Calculations on a surface Ir atom (bonded to H and 9 Ir; 1.2 Å below the adsorbate-free surface's top heavy atom) beside intact adsorbed SiH3(NEt2) on Ir(111)-(2×2) with 0.25 ML of O in fcc sites (surface coverage 0.98 nm⁻²) with RPBE ΔSCF on r2SCAN+rVV10 geometries (remark: its lab check passed, but had no case like this; at best metastable, as a reacted form is lower) yield an EB(Ir 4f7/2) (EF = 0, calibrated to one experimental line) of 60.31 eV and an EB(Ir 4f7/2) − EB(substrate Ir 4f7/2) of -0.49 eV.